Calculated properties

[HSE06 on r2SCAN geometries] reduced-density amorphous InGaZnO₄ (ρ = 5.24 g cm⁻³), Zn atom (bonded to 4 O; 3.89 Å from the defect) at interstitial H (charge -1; as a hydroxyl; nearest metals Zn at 2.5 Å, Ga at 2.7 Å, In at 2.9 Å, Ga at 3.3 Å and Ga at 3.6 Å) (remark: such values missed their lab check; a learned potential made the glass; metals trap two of the electrons, and in HSE06 such forms are almost never as stable as charge +1; includes a lasting rearrangement of the glass): electric quadrupole interaction constant C_Q(⁶⁷Zn) = -21.6 MHz